First-principles data

HSE06 predicts that the $\mathrm{Ga_{Si}}$–$\mathrm{Li_{i}}$ center in α-quartz SiO$_{2}$ (P3$_{2}$21) (charge +1, spin 1/2, about C1 symmetry, nucleus: O with 1 Si at 1.70 Å and 1 Ga at 1.93 Å, with the most spin) (remark: HSE06, which gave the structure, may spread the hole too far) has a ¹⁷O HFC principal value A$_{ii}$ (lowest in magnitude) of 75.2 MHz, a ¹⁷O principal hyperfine coupling constant (middle by magnitude) of 76.7 MHz, an oxygen-17 hyperfine interaction tensor eigenvalue farthest from zero of -304 MHz and a core spin-polarisation contribution to A$_{iso}$(¹⁷O) of 106 MHz.